Task: estimate the r²SCAN result for KZr5O2N4 (R-3m).
Answer: bulk modulus B 186 GPa